Simulation summary

RbBaHgBi (F$\bar{4}$3m) by DFT (r2SCAN) => V/N 39 Å³/atom